## tetragonal Mg₄NAsCl₂ in I4̄m2, no. 119, in the Mg₄NPCl₂ lattice
HSE06@PBE results
calculated lowest direct bandgap: 2.532 eV

## tetragonal barium aluminum tin oxide BaAl₂SnO₆ in I4̄2m, no. 121
HSE06@PBE results
calculated lowest direct bandgap: 2.287 eV